1. Ba3Ru2O7 [I4/mmm]: r2SCAN shear elastic modulus 68 GPa, Young's modulus of elasticity 175 GPa
2. Mn2NbSi [Fm-3m]: r2SCAN shear elastic modulus 121 GPa, Young's modulus of elasticity 312 GPa